First-principles data

According to hybrid DFT (HSE06), Au_Si in β-Si₃N₄ in No. 176 (charge 0, spin 1/2, about C1 symmetry, nucleus: N with 2 Si at 1.69 Å and 1 Au at 2.14 Å, with the most spin) (remark: the ground state is unsure) has a p-projected spin magnetization within the atom's PAW sphere of 0.253 electrons. At the RPBE level, the Σ55 (756)[11-2] symmetric tilt grain boundary in fcc Rh (remark: not checked against measurements) shows a work of separation (W_sep) of 2.87 J/m2. According to hybrid DFT (HSE06), a Ge vacancy near the interface of SiO2 on Si0.75Ge0.25(001) strained to Si (2.1 Å into the Si0.75Ge0.25 from interface 1, at a site bonded to 1 Ge + 3 Si) (remark: one site in one model; a metastable level; the defect moves or rebonds away from this site; includes a wider rearrangement of the stack; a lower state of another sort isn't counted; this method missed its lab check) has a 0/-1 CTL relative to the Si₀.₇₅Ge₀.₂₅ VBM of 0.82 eV, an E_C − E_t (0/-1, Si₀.₇₅Ge₀.₂₅) of 0.10 eV, a (0/-1) charge transition level above the a-SiO₂ VBM of 4.56 eV and a conduction band minimum of amorphous SiO₂ minus the (0/-1) charge transition level of 2.92 eV. According to DFT (r2SCAN), an In atom (bonded to 5 O and 1 H; to 6 O without the defect; 2.03 Å from the defect) at an O vacancy holding one H (charge -1; as H on metal; the missing O was bonded to 2 In and 1 Zn; nearest metals In at 1.9 Å, Zn at 2.1 Å, In at 2.2 Å, In at 3.2 Å and Zn at 3.6 Å) in a-InZnO (In:Zn = 1:1) (remark: such values missed their lab check, which had only other elements; a learned potential made the glass; the structure isn't a minimum in HSE06; it may ionize in a larger cell; metals trap two of the electrons, and in HSE06 such forms are almost never as stable as charge +1) has a quadrupole coupling constant C_Q of ¹¹⁵In of 153 MHz and an EFG tensor asymmetry of 0.14. At the HISS level, Pt on Si's site in diamond cubic Si in Fd-3m (net spin 0 μB at charge +2 and 1 μB at charge +1) (remark: such values missed their lab check) shows a lattice relaxation energy in charge state +2, starting from the relaxed structure of charge state +1 of 0.15 eV, a Huang–Rhys factor in charge state +2, starting from the geometry of charge state +1 of 9.2, an accepting-mode phonon energy ħΩ for charge state +2, along the +2/+1 configuration coordinate of 16 meV, a lattice relaxation energy in charge state +1, starting from the relaxed structure of charge state +2 of 0.16 eV, a Huang–Rhys factor in charge state +1, starting from the geometry of charge state +2 of 9.5 and an accepting-mode phonon energy ħΩ for charge state +1, along the +2/+1 configuration coordinate of 16 meV. According to hybrid DFT (HSE06), S_C in 4H-SiC (at the h site of C, total magnetic moment 0 μ_B for q = +2 and 1 μ_B for q = +1) (remark: from an extrapolated curve; such values missed their lab check) has a lattice relaxation energy in charge state +1, starting from the relaxed structure of charge state +2 of 0.36 eV and a Huang–Rhys factor in charge state +1, starting from the geometry of charge state +2 of 7.6. At the DFT (r2SCAN) level, an O atom (bonded to 1 In and 2 Zn; 3.27 Å from the defect) at an O vacancy holding one H (charge +1; as H on metal; the missing O was bonded to 2 In and 1 Ga; nearest metals Ga at 1.9 Å, In at 2.4 Å, In at 2.9 Å, Zn at 3.3 Å and Zn at 4.0 Å) in low-density a-InGaZnO₄ model with ρ = 4.75 g·cm⁻³ (remark: such values missed their lab check; a learned potential made the glass) shows a nuclear quadrupole coupling constant C_Q of ¹⁷O of 5.82 MHz and an EFG tensor asymmetry of 0.37. According to RPBE-D3//r²SCAN+rVV10, HfCl₄ over fluorinated c-In₂O₃(111) (bixbyite, 3.4 F_br per nm²) (associative (non-dissociative) adsorption at 0.56 nm⁻²) (remark: not checked against measurements; a bond of the surface opens) has an adsorption energy, negative when adsorption is favourable of -1.79 eV. At the DD-RSH-CAM level, Pdᵢ in monoclinic ZrO₂ in No. 14 (remark: a lower state may be missing; this method missed its lab check on levels) shows a spectral width of the emission at T = 300 K (h⁺ capture, initial q = +1) of 0.77 eV. At the ωB97M-V//ωB97X-D3(BJ) level, gaseous SnEt2Cl2 (name: dichlorodiethyltin) shows a C 2p AO contribution to the ionized MO (vertical ionization) of 58 %, a Cl 3p AO contribution to the ionized MO (vertical ionization) of 17 %, a H 1s AO contribution to the ionized MO (vertical ionization) of 11 %, a Sn 5p AO contribution to the ionized MO (vertical ionization) of 10 % and a root-mean-square (RMS) radius of the orbital from which the electron is removed in vertical ionization of 2.4 Å. At the r²SCAN+rVV10 level, interstitial F at the coincidence interface of Al-terminated θ-CuAl2(001) with two sheets of graphene (most stable interstitial site, one solute atom per 1.08 nm², matched at 3:20 surface cells, rotated by 15°, graphene strained by 3.5% and -0.4%) (remark: not checked against measurements; an idealized interface, with no sites tried inside the graphene) shows a solute segregation energy from a bulk interstitial position in CuAl₂ (negative for binding) of -1.35 eV. At the ωB97M-V//ωB97X-D3(BJ) level, the gas-phase dissociative electron attachment e⁻ + SiH3(OiPr) → SiH3 + OiPr⁻ (remark: not checked against measurements) shows a reaction threshold energy from thermochemistry at 0 K of 3.03 eV. According to r²SCAN+rVV10, wurtzite AlN alloyed with Nd at 33.3% of the cation sites (fully relaxed, single Al₃₂Nd₁₆N₄₈ SQS) has an average Bader charge of Al of 2.47 e, an average Bader charge of Nd of 1.83 e and an average Bader charge of N of -2.26 e. According to B3LYP-D4/C-PCM, the fifth transition state in the aqueous cleavage of the Si-N bond of Si(NH2)3-NHBH2 (a cluster model of SiBN) by HF with H3O⁺ (3 further explicit waters, etchant at 1 mol/L, its parts already together, associative path; at this point: Si-N breaks and 2 H transfers) has a Si–N_LG distance (LG: leaving group) of 2.503 Å and an imaginary frequency magnitude of 91 1/cm. At the r²SCAN-D4//ωB97X-D3(BJ) level, the gas-phase dissociative electron attachment e⁻ + tBuOH → CH3C(CH2)(CH3)OH + H⁻ (parent molecule: tert-butanol) (remark: not checked against measurements) shows a reaction threshold energy from thermochemistry at 0 K of 3.44 eV. According to r²SCAN+rVV10//rev-vdW-DF2, the reaction Ru(dmbd)* + O* → Ru* + CH3C(CH2)C(CH2)(CH3)O* on Ru(0001) (dmbd: 2,3-dimethylbutadiene) (remark: the same calculation in rev-vdW-DF2 missed its lab check; the saddle is only one stage's, and another may be higher; DFT didn't follow the whole path) has a reaction barrier referenced to the separately adsorbed reactants of 2.73 eV.